{"formula": "Ni₅PdCoFe₇", "sg": "P4mm", "xc": "WC", "magnetic moment [μB/atom]": 1.6}
{"formula": "RuN", "sg": "F-43m", "xc": "DFT (PBEsol)", "density [g/cm³]": 8.387, "mean distance to the nearest neighbour [Å]": 1.949, "lattice constant a [Å]": 4.500, "mean distance from the Ru site to its 4 nearest neighbours [Å]": 1.949}
{"formula": "Zn₆SeTe₅", "sg": "P3m1", "xc": "r2SCAN meta-GGA", "hole mass (harmonic mean over directions) [m_e]": 0.287}
{"formula": "AlAg₂Co", "sg": "P3m1", "case": "no spin", "xc": "DFT-LDA", "volume [Å³/atom]": 14}
{"formula": "Ni4GeSi3", "sg": "Pm", "xc": "PET-OMat-S (machine-learned potential)", "bulk modulus [GPa]": 156}
{"formula": "ordered Hf₀.₅Zr₀.₅GeO₄", "sg": "Cm", "xc": "RPBE", "remark": "doubtful: it includes the strain energy of another functional's geometry", "formation energy [eV/atom]": -2.3}
{"formula": "ordered W₀.₅Mo₀.₅Se₀.₅Te₁.₅", "sg": "P3m1", "case": "at 3 GPa", "xc": "DFT-LDA", "volume [Å³/atom]": 22}
{"formula": "CuAu-ordered InGaSb2", "sg": "P-4m2", "case": "-1% biaxial strain in the (001) plane", "xc": "CHGNet 0.3.0 (machine-learned potential)", "remark": "without LO-TO splitting", "highest zone-center phonon [cm-1]": 132}